K<sub>2</sub>Mn<sub>2</sub>C<sub>12</sub>O<sub>12</sub>·2H<sub>2</sub>O (P2<sub>1</sub>/c, #14) was studied in r2SCAN+rVV10 shifted to the HSE06 gap, where its refractive index at 589 nm (along b) equals 1.75, its refractive index at 589 nm (along c) equals 1.79 and its refractive index at 589 nm (perpendicular to the bc plane) equals 1.83.
C7H5AgN2 (P21/c) was studied in r2SCAN+rVV10 shifted to the HSE06 gap, where its refractive index at 589 nm (at 10° from a) equals 1.91, its refractive index at 589 nm (along b) equals 2.03 and its refractive index at 589 nm (at 25° from c) equals 2.10.
KSmP<sub>4</sub>O<sub>12</sub> (C2/c, #15) was studied in r2SCAN shifted to the HSE06 gap, where its refractive index at 589 nm (along b) equals 1.60, its refractive index at 589 nm (at 8° from a) equals 1.61 and its refractive index at 589 nm (nearly perpendicular to the ab plane) equals 1.63.
NaLiMoO<sub>4</sub> (Cmcm, #63) was studied in r2SCAN shifted to the HSE06 gap, where its refractive index at 589 nm (along a) equals 1.84, its refractive index at 589 nm (along b) equals 1.90 and its refractive index at 589 nm (along c) equals 1.88.